At the r2SCAN-D4//ωB97X-D3(BJ) level, the electron-induced loss of a singly charged hydrogen cation from gas-phase SnHBr leaving neutral SnBr and 2 free electrons (remark: not checked against measurements) shows a 0 K thermochemical threshold energy of 16.04 eV. At the r2SCAN-D4//ωB97X-D3(BJ) level, the gas-phase dissociative ionization e⁻ + SnF4(OMe2) → SnF3(OMe2) + F⁺ + 2 e⁻ (remark: not checked against measurements) shows a 0 K thermochemical threshold energy of 22.24 eV. According to CCSD(T)//ωB97X-D3(BJ), electron-impact ion-pair formation from gas-phase Cu(NH₂)₂ yielding Cu(NH₂)⁺ and NH₂⁻ (remark: not checked against measurements) has a 0 K thermochemical threshold energy of 9.87 eV. According to ωB97M-V//ωB97X-D3(BJ), the gas-phase ion-pair formation e⁻ + SnMe3(NHMe) → SnMe2(NHMe)⁺ + CH3⁻ + e⁻ (remark: not checked against measurements) has a 0 K thermochemical threshold energy of 8.86 eV. At the r2SCAN-D4//ωB97X-D3(BJ) level, the gas-phase dissociative electron attachment e⁻ + MoCl4(NCMe)2 → MoCl3(NCMe)2 + Cl⁻ (NCMe: acetonitrile) (remark: not checked against measurements) shows a 0 K thermochemical threshold energy of -0.49 eV. According to ωB97M-V//ωB97X-D3(BJ), the gas-phase dissociative ionization e⁻ + SiH3Cl → SiH2Cl⁺ + H + 2 e⁻ (remark: not checked against measurements) has a 0 K thermochemical threshold energy of 11.66 eV. At the r2SCAN-D4//ωB97X-D3(BJ) level, the polar dissociation of an isolated GaFI molecule to GaI⁺ and F⁻ by electron impact (remark: not checked against measurements) shows a 0 K thermochemical threshold energy of 9.23 eV. At the ωB97M-V//ωB97X-D3(BJ) level, the gas-phase electron–MoO₂Br₂ collision process yielding the MoO₂Br⁺ fragment ion, a neutral Br atom and 2 free electrons (remark: not checked against measurements) shows a 0 K thermochemical threshold energy of 12.71 eV. At the B2GP-PLYP-D3(BJ)//ωB97X-D3(BJ) level, the gas-phase dissociative electron attachment e⁻ + Mo(MeCp)(CO)2 → Mo(CO)2⁻ + MeCp (remark: not checked against measurements) shows a 0 K thermochemical threshold energy of 3.26 eV. According to CCSD(T)//ωB97X-D3(BJ), the gas-phase dissociative ionization e⁻ + Te(SiMe3)Cl → Te(SiMe3) + Cl⁺ + 2 e⁻ (remark: not checked against measurements) has a 0 K thermochemical threshold energy of 15.46 eV. At the ωB97M-V//ωB97X-D3(BJ) level, gas-phase negative ion formation via e⁻ + MoHF₄ → MoHF₃⁻ + F (remark: not checked against measurements) shows a 0 K thermochemical threshold energy of 2.30 eV. According to CCSD(T)//ωB97X-D3(BJ), the loss of O⁻ from VO(OH) on gas-phase electron attachment to leave neutral V(OH) (remark: not checked against measurements; some of this molecule's thresholds have a large triples correction) has a 0 K thermochemical threshold energy of 5.30 eV. At the B2GP-PLYP-D3(BJ)//ωB97X-D3(BJ) level, the gas-phase electron–GaH₃(CO) collision process yielding the GaH₂(CO)⁺ fragment ion, a neutral H atom and 2 free electrons (remark: not checked against measurements) shows a 0 K thermochemical threshold energy of 9.84 eV. According to B2GP-PLYP-D3(BJ)//ωB97X-D3(BJ), the gas-phase dissociative electron attachment e⁻ + i-C3F7CN → CF3CFCN⁻ + CF3 (parent molecule: heptafluoroisobutyronitrile) (remark: not checked against measurements) has a 0 K thermochemical threshold energy of 0.71 eV. At the PBE0-D3(BJ)//ωB97X-D3(BJ) level, gas-phase negative ion formation via e⁻ + PO₂Cl → POCl⁻ + O (remark: not checked against measurements) shows a 0 K thermochemical threshold energy of 3.38 eV. According to r2SCAN-D4//ωB97X-D3(BJ), the gas-phase dissociative electron attachment e⁻ + AlCl3(PMe3) → AlCl2(PMe3) + Cl⁻ (remark: not checked against measurements) has a 0 K thermochemical threshold energy of 1.62 eV. According to r2SCAN-D4//ωB97X-D3(BJ), the electron-induced loss of a singly charged bromine cation from gas-phase AlBr₃(C₂H₄) leaving neutral AlBr₂(C₂H₄) and 2 free electrons (remark: not checked against measurements) has a 0 K thermochemical threshold energy of 15.35 eV. According to B2GP-PLYP-D3(BJ)//ωB97X-D3(BJ), the gas-phase dissociative electron attachment e⁻ + MoEtCl3 → MoEtCl2 + Cl⁻ (remark: not checked against measurements) has a 0 K thermochemical threshold energy of 0.36 eV. At the PBE0-D3(BJ)//ωB97X-D3(BJ) level, the gas-phase dissociative ionization e⁻ + Mg(NCO)2 → Mg(NCO)⁺ + NCO + 2 e⁻ (remark: not checked against measurements) shows a 0 K thermochemical threshold energy of 12.48 eV. At the B2GP-PLYP-D3(BJ)//ωB97X-D3(BJ) level, the gas-phase dissociative ionization e⁻ + SnH2(CF3) → SnH(CF3) + H⁺ + 2 e⁻ (remark: not checked against measurements) shows a 0 K thermochemical threshold energy of 15.35 eV. According to PBE0-D3(BJ)//ωB97X-D3(BJ), the gas-phase dissociative ionization e⁻ + NbCl5(NH3) → NbCl4(NH3)⁺ + Cl + 2 e⁻ (remark: not checked against measurements) has a 0 K thermochemical threshold energy of 10.28 eV. At the PBE0-D3(BJ)//ωB97X-D3(BJ) level, the EI fragmentation Ru(C₂H₄)(CO)₂ + e⁻ → [C₂H₄]⁺ + Ru(CO)₂ + 2e⁻ (gas phase) (remark: not checked against measurements) shows a 0 K thermochemical threshold energy of 11.87 eV. According to r2SCAN-D4//ωB97X-D3(BJ), electron-impact ion-pair formation from gas-phase Hf(NCO)₃ yielding Hf(NCO)₂⁺ and NCO⁻ (remark: not checked against measurements) has a 0 K thermochemical threshold energy of 9.00 eV. At the CCSD(T)//ωB97X-D3(BJ) level, the gas-phase dissociative electron attachment e⁻ + SnH2Et → SnHEt⁻ + H (remark: not checked against measurements) shows a 0 K thermochemical threshold energy of 1.00 eV. At the ωB97M-V//ωB97X-D3(BJ) level, the gas-phase dissociative ionization e⁻ + SiMe3(OH) → SiMe3⁺ + OH + 2 e⁻ (remark: not checked against measurements) shows a 0 K thermochemical threshold energy of 11.70 eV. At the r2SCAN-D4//ωB97X-D3(BJ) level, the gas-phase dissociative electron attachment e⁻ + GeHEt3 → GeEt3⁻ + H (remark: not checked against measurements) shows a 0 K thermochemical threshold energy of 2.25 eV. At the CCSD(T)//ωB97X-D3(BJ) level, the electron-induced loss of a singly charged oxygen cation from gas-phase CoOI₂ leaving neutral CoI₂ and 2 free electrons (remark: not checked against measurements; a large triples correction; a ground state's spin is unsure) shows a 0 K thermochemical threshold energy of 15.46 eV. At the B2GP-PLYP-D3(BJ)//ωB97X-D3(BJ) level, the gas-phase dissociative electron attachment e⁻ + SiH2(tBu) → SiH2 + tBu⁻ (remark: not checked against measurements) shows a 0 K thermochemical threshold energy of 2.54 eV. At the PBE0-D3(BJ)//ωB97X-D3(BJ) level, the gas-phase dissociative electron attachment e⁻ + Mo(NtBu)2(NMe2)2 → Mo(NtBu)2(NMe2)⁻ + NMe2 (remark: not checked against measurements) shows a 0 K thermochemical threshold energy of 2.13 eV. According to PBE0-D3(BJ)//ωB97X-D3(BJ), the gas-phase dissociative electron attachment e⁻ + Ge(iPr)Cl3 → GeCl3⁻ + iPr (remark: not checked against measurements) has a 0 K thermochemical threshold energy of -0.73 eV. At the r2SCAN-D4//ωB97X-D3(BJ) level, the gas-phase dissociative ionization e⁻ + MoCl3(OtBu) → MoCl3⁺ + OtBu + 2 e⁻ (remark: not checked against measurements) shows a 0 K thermochemical threshold energy of 12.33 eV. At the CCSD(T)//ωB97X-D3(BJ) level, gas-phase negative ion formation via e⁻ + POCl₃ → POCl₂⁻ + Cl (remark: not checked against measurements) shows a 0 K thermochemical threshold energy of 0.01 eV.